Calculated properties

With HSE06, we obtain for Cu₂Nd₂O₅ [Pbam] an electronic contribution to the dielectric constant of 5.24, an index of refraction (n) of 2.29, a birefringence Δn of 0.120, a R (below E_g) of 0.153 and an α_el of 15.0 Å³ per formula unit.

Calculations on monoclinic double perovskite MnNiLu₂O₆ with HSE06 yield an electronic contribution to the dielectric constant of 5.30, an index of refraction (n) of 2.30, a birefringence Δn of 0.060, a R (below E_g) of 0.156 and an α_el of 14.8 Å³ per formula unit.

With r²SCAN, we obtain for InBiBa₄O₈ [Cmmm] (remark: has imaginary modes) an electronic contribution to the dielectric constant of 4.40, an ionic contribution to the dielectric constant of 19.3, an index of refraction (n) of 2.10, a birefringence Δn of 0.016, a R (below E_g) of 0.126 and an α_el of 30.7 Å³ per formula unit.

With r²SCAN, we obtain for Sr3In(BO3)3 [R-3] an electronic contribution to the dielectric constant of 3.10, an ionic contribution to the dielectric constant of 7.30, an index of refraction (n) of 1.76, a birefringence Δn of 0.029, a R (below E_g) of 0.076 and an α_el of 19.4 Å³ per formula unit.